Computed values

[DFT (PBE)] Cu2NF in P-4m2, neutral F vacancy, 32-atom cell: average outward relaxation of the first-neighbor shell around the defect = -0.044 Å, largest displacement magnitude among host-lattice atoms = 0.207 Å
[DFT (r2SCAN)] Al5W in P6322, hexagonal, neutral Al-site vacancy (V(Al)) (site 1 of 3), 48-atom cell: average outward relaxation of the first-neighbor shell around the defect = -0.043 Å, largest displacement magnitude among host-lattice atoms = 0.097 Å
[r2SCAN+D3(BJ)] ordered W0.5Mo0.5S1.75Te0.25 in P3m1, trigonal, neutral W-site vacancy (V(W)) (site 1 of 2), 36-atom cell: average outward relaxation of the first-neighbor shell around the defect = 0.027 Å, largest displacement magnitude among host-lattice atoms = 0.323 Å
[DFT (r2SCAN)] B6Ta2V in R-3m, rhombohedral, neutral vanadium-site vacancy (v(V)), 36-atom cell: average outward relaxation of the first-neighbor shell around the defect = -0.030 Å, largest displacement magnitude among host-lattice atoms = 0.032 Å
[DFT (r2SCAN)] ordered MnGa0.5Al0.5Sn in P4mm, tetragonal, neutral Sn-site vacancy (V(Sn)) (next to 4 Al, 1 Ga and 4 Mn), 24-atom cell: average outward relaxation of the first-neighbor shell around the defect = -0.043 Å, largest displacement magnitude among host-lattice atoms = 0.101 Å
[DFT (PBE)] delafossite CuLaO2, neutral O-site vacancy (V(O)), under -1.5% of biaxial strain in the (0001) plane (on the ordered crystal's own axes), 28-atom cell: average outward relaxation of the first-neighbor shell around the defect = -0.284 Å, largest displacement magnitude among host-lattice atoms = 0.284 Å
[DFT (r2SCAN)] ordered K0.5Rb0.5Au in Fm-3m, cubic, neutral Au-site vacancy (V(Au)), 32-atom cell: average outward relaxation of the first-neighbor shell around the defect = 0.093 Å, largest displacement magnitude among host-lattice atoms = 0.133 Å
[DFT (PBEsol)] CoO2Pt delafossite, neutral O-site vacancy (V(O)), 28-atom cell: average outward relaxation of the first-neighbor shell around the defect = -0.094 Å, largest displacement magnitude among host-lattice atoms = 0.165 Å
[DFT (PBE)] Mg4CdO5 in R-3m, neutral O vacancy (site 1 of 3), 40-atom cell: average outward relaxation of the first-neighbor shell around the defect = 0.030 Å, largest displacement magnitude among host-lattice atoms = 0.031 Å
[DFT (PBE)] ordered Sc0.75In0.25N in I4/mmm, tetragonal, neutral Sc-site vacancy (V(Sc)) (site 1 of 2), 32-atom cell: average outward relaxation of the first-neighbor shell around the defect = 0.140 Å, largest displacement magnitude among host-lattice atoms = 0.172 Å
[DFT (PBEsol)] Ge2Si5 in P1, triclinic, neutral Si-site vacancy (V(Si)) (site 4 of 10), 28-atom cell: average outward relaxation of the first-neighbor shell around the defect = -0.325 Å, largest displacement magnitude among host-lattice atoms = 0.471 Å
[DFT (r2SCAN)] Al2CuMg in Cmcm, orthorhombic, neutral Mg antisite on the Cu site (Mg(Cu)), 32-atom cell: average outward relaxation of the first-neighbor shell around the defect = 0.152 Å, largest displacement magnitude among host-lattice atoms = 0.203 Å
[PBE+D3(BJ)] W4Se7Te in Pm, neutral Te-on-Se antisite (site 7 of 7), 24-atom cell: average outward relaxation of the first-neighbor shell around the defect = 0.044 Å, largest displacement magnitude among host-lattice atoms = 0.070 Å
[DFT (PBE)] ordered Hf0.5Zr1.5Au3In3 in Fmm2, orthorhombic, neutral In-site vacancy (V(In)) (next to 6 Au, 1 Hf, 2 In and 3 Zr), 32-atom cell: average outward relaxation of the first-neighbor shell around the defect = -0.095 Å, largest displacement magnitude among host-lattice atoms = 0.332 Å
[PBE+D3(BJ)] ordered TiS1.5Se0.5 in P3m1, trigonal, neutral Se-site vacancy (V(Se)), 24-atom cell: average outward relaxation of the first-neighbor shell around the defect = 0.244 Å, largest displacement magnitude among host-lattice atoms = 0.760 Å
[DFT (PBE)] CdS3Zn2 in P3m1, trigonal, neutral Cd-site vacancy (V(Cd)) (site 1 of 2), 36-atom cell: average outward relaxation of the first-neighbor shell around the defect = -0.184 Å, largest displacement magnitude among host-lattice atoms = 0.235 Å
[DFT (PBEsol)] Al4CuMgO8 in F-43m, cubic, neutral Al-site vacancy (V(Al)), 28-atom cell: average outward relaxation of the first-neighbor shell around the defect = 0.190 Å, largest displacement magnitude among host-lattice atoms = 0.214 Å
[DFT (r2SCAN)] AgF3Rb in Pm-3m, cubic, neutral F-site vacancy (V(F)), 35-atom cell: average outward relaxation of the first-neighbor shell around the defect = -0.179 Å, largest displacement magnitude among host-lattice atoms = 0.294 Å
[PBE+D3(BJ)] In4TeSeS2 in P3m1, neutral Se vacancy, 32-atom cell: average outward relaxation of the first-neighbor shell around the defect = -0.258 Å, largest displacement magnitude among host-lattice atoms = 0.262 Å
[DFT (PBEsol)] Cu4KS3 in P4/mmm, tetragonal, neutral Cu-site vacancy (V(Cu)), 32-atom cell: average outward relaxation of the first-neighbor shell around the defect = -0.066 Å, largest displacement magnitude among host-lattice atoms = 0.146 Å
[DFT (PBEsol)] CoHf3Hg2Y3 in Amm2, orthorhombic, neutral Y antisite on the Hg site (Y(Hg)), 27-atom cell: average outward relaxation of the first-neighbor shell around the defect = 0.031 Å, largest displacement magnitude among host-lattice atoms = 0.172 Å
[DFT (PBEsol)] Ag2CsI3 in Cmcm, orthorhombic, neutral I antisite on the Ag site (I(Ag)), 24-atom cell: average outward relaxation of the first-neighbor shell around the defect = 0.147 Å, largest displacement magnitude among host-lattice atoms = 0.515 Å
[DFT (PBEsol)] GeSb2Te4 in R-3m, neutral Te vacancy (next to 3 Sb and 3 Te), 28-atom cell: average outward relaxation of the first-neighbor shell around the defect = -0.132 Å, largest displacement magnitude among host-lattice atoms = 0.468 Å
[DFT (PBE)] trigonal Te in P3121, neutral Te vacancy, 27-atom cell: average outward relaxation of the first-neighbor shell around the defect = -0.071 Å, largest displacement magnitude among host-lattice atoms = 0.202 Å
[DFT (PBE)] NiSiV in F-43m, cubic, neutral vanadium antisite on the Ni site, 24-atom cell: average outward relaxation of the first-neighbor shell around the defect = 0.006 Å, largest displacement magnitude among host-lattice atoms = 0.023 Å
[DFT (PBEsol)] HfNb3N4 in P-6m2, neutral Hf vacancy, 32-atom cell: average outward relaxation of the first-neighbor shell around the defect = 0.043 Å, largest displacement magnitude among host-lattice atoms = 0.054 Å
[DFT (PBEsol)] BCoNi in Fmmm, orthorhombic, neutral B-site vacancy (V(B)), under -2.4% of biaxial strain in the (100) plane ({001} on the underlying tetragonal axes), 24-atom cell: average outward relaxation of the first-neighbor shell around the defect = -0.015 Å, largest displacement magnitude among host-lattice atoms = 0.040 Å
[DFT (PBE)] Al5As6In in P-3m1, trigonal, neutral As-site vacancy (V(As)) (site 3 of 3), 36-atom cell: average outward relaxation of the first-neighbor shell around the defect = 0.202 Å, largest displacement magnitude among host-lattice atoms = 0.207 Å
[DFT (PBE)] N4PSc5 in R-3m, rhombohedral, neutral Sc-site vacancy (V(Sc)) (site 3 of 3), 30-atom cell: average outward relaxation of the first-neighbor shell around the defect = 0.162 Å, largest displacement magnitude among host-lattice atoms = 0.168 Å
[DFT (PBE)] Fe6PtNi in Fm-3m, neutral Pt vacancy, 32-atom cell: average outward relaxation of the first-neighbor shell around the defect = -0.074 Å, largest displacement magnitude among host-lattice atoms = 0.074 Å
[DFT (r2SCAN)] C2Zr3 in R-3c, rhombohedral, neutral C-site vacancy (V(C)), 30-atom cell: average outward relaxation of the first-neighbor shell around the defect = 0.069 Å, largest displacement magnitude among host-lattice atoms = 0.106 Å
[DFT (PBEsol)] sulvanite Cu3NbS4 in P-43m, neutral S vacancy, 32-atom cell: average outward relaxation of the first-neighbor shell around the defect = 0.001 Å, largest displacement magnitude among host-lattice atoms = 0.124 Å